Computed values

At the r2SCAN-D4//ωB97X-D3(BJ) level, the gas-phase dissociation ZrMe(OMe) → ZrMe + OCH3 (remark: not checked against measurements; a ground state's spin is unsure) shows a bond dissociation energy at 0 K of 4.91 eV.
According to B2GP-PLYP-D3(BJ)//ωB97X-D3(BJ), the gas-phase dissociation AlMe3(py) → AlMe3 + pyridine (py: pyridine) (remark: not checked against measurements) has a bond dissociation energy at 0 K of 1.13 eV.
According to PBE0-D3(BJ)//ωB97X-D3(BJ), the gas-phase dissociation PdCl2(PMe3) → PdCl2 + PMe3 (remark: not checked against measurements) has a bond dissociation energy at 0 K of 3.07 eV.
At the B2GP-PLYP-D3(BJ)//ωB97X-D3(BJ) level, the gas-phase dissociation BMe2(NHMe) → BMe(NHMe) + CH3 (remark: not checked against measurements) shows a bond dissociation energy at 0 K of 4.28 eV.